{"compound": "As4CdCs4Zn3", "space_group": "I-42m, #121", "method": "PBEsol", "cell volume per atom [A^3/atom]": 28.4}
{"compound": "B4PAs2Sb", "space_group": "Cm", "system": "(010) surface, 6.8 Å film", "method": "HISS+SOC", "electron affinity (EA) [eV]": 4.46}
{"compound": "OSY", "space_group": "Cmce, #64", "method": "MACE-MPA-0 (machine-learned potential)", "lowest zone-center optical phonon frequency (negative if imaginary) [cm⁻¹]": 107.1}
{"compound": "AlPt3", "space_group": "Pm-3m, #221", "system": "Pb incorporated on the Al sublattice, substituted fraction x = 1/8", "method": "r²SCAN", "unit cell dimension a [Å]": 3.917, "average distance from the dopant site to its 12 nearest neighbors [Å]": 2.856, "relative change in volume per atom [%]": 2.144}
{"compound": "AgFRaS", "space_group": "P4/nmm, #129", "method": "PBEsol", "calculated smallest direct gap [eV]": 1.206}
{"compound": "Hf6Sn2Zn", "space_group": "P-62m, #189", "system": "(10-10) facet, film 19.8 angstroms in thickness", "method": "r²SCAN", "calculated bandgap [eV]": 0.00}
{"compound": "Ag2I6Te", "space_group": "P-31m, #162", "system": "free-standing 2D crystal, number of layers: 2", "method": "PBEsol+D3(BJ)", "electron affinity (EA) [eV]": 4.36}
{"compound": "B2CCaPt2", "space_group": "I4/mmm, #139", "system": "neutral vacant B site, 30-atom cell, chemical potentials of the pure elements", "method": "optB88-vdW", "remark": "doubtful: it includes the strain energy of another functional's geometry", "defect formation enthalpy ΔHf [eV]": 2.82}
{"compound": "In2S3", "space_group": "I41/amd", "system": "Pb substituting for In (site 2 of 3), 1 in 16", "method": "r²SCAN", "unit cell dimension a [Å]": 7.731, "c-axis lattice parameter [Å]": 32.67, "average distance from the dopant site to its 4 nearest neighbors [Å]": 2.647, "relative change in volume per atom [%]": 1.485}
{"compound": "Mg5Se4Te", "space_group": "I-4m2, #119", "system": "(1 0 0) facet, film 4.3 angstroms in thickness", "method": "rVV10", "surface energy γ [J/m2]": 0.48}
{"compound": "Mg6Ga5Al", "space_group": "Immm", "system": "neutral Ga vacancy (site 3 of 3), 36-atom cell, from the pure elements", "method": "MACE-MPA-0 (machine-learned potential)", "defect formation enthalpy ΔHf [eV]": 0.69}
{"compound": "BiO4Te", "space_group": "Cc, #9", "system": "neutral vacant Te site (3-fold site), 24-site supercell", "method": "evGW0@PBEsol", "calculated E_LUMO − E_HOMO [eV]": 1.441}